We ran ωB97M-V//ωB97X-D3(BJ) on gaseous CuO (name: copper monoxide) (remark: not checked against measurements; unsure, as CCSD(T) disagrees) and found that its EA (adiabatic) is 1.38 eV and its vertical photodetachment energy of the anion is 1.40 eV. When gaseous Li(O2CH) (name: (formato)lithium) is calculated with PBE0-D3(BJ)//ωB97X-D3(BJ) (remark: not checked against measurements; more diffuse functions might bind the anion more), the EA (adiabatic) is 0.30 eV and the vertical photodetachment energy of the anion is 0.33 eV. When gaseous AsH2(SiH3) (name: (silyl)arsine) is calculated with r2SCAN-D4//ωB97X-D3(BJ) (remark: not checked against measurements; the ion is at best metastable), the EA (adiabatic) is -0.25 eV and the vertical photodetachment energy of the anion is 0.87 eV. We ran ωB97M-V//ωB97X-D3(BJ) on gaseous YH(OH) (name: hydrido(hydroxo)yttrium) (remark: not checked against measurements) and found that its EA (adiabatic) is 0.77 eV. When gaseous SiH2(CH2tBu) (name: dihydrido(neopentyl)silicon) is calculated with ωB97M-V//ωB97X-D3(BJ) (remark: not checked against measurements), the EA (adiabatic) is 1.32 eV. When gaseous AgCl(PMe3) (name: chloro(trimethylphosphine)silver) is calculated with B2GP-PLYP-D3(BJ)//ωB97X-D3(BJ) (remark: not checked against measurements; the ion is at best metastable; a dipole-bound anion wouldn't show in this basis), the EA (adiabatic) is -0.18 eV. When gaseous AlMe2(NCMe) (name: (acetonitrile)dimethylaluminium) is calculated with ωB97M-V//ωB97X-D3(BJ) (remark: not checked against measurements), the EA (adiabatic) is 0.47 eV. When gaseous LuI (name: lutetium monoiodide) is calculated with B2GP-PLYP-D3(BJ)//ωB97X-D3(BJ) (remark: not checked against measurements; includes a large, rough spin-orbit shift; more diffuse functions might bind the anion more), the EA (adiabatic) is 0.33 eV.